At the HSE06 level, MgNaAgSnS4 [I-4] (remark: doubtful: the cell and its end members may not have kept one structure) shows a mixing enthalpy with respect to I-4 MgAg2SnS4 and I-4 MgNa2SnS4 of 12.37 meV/atom.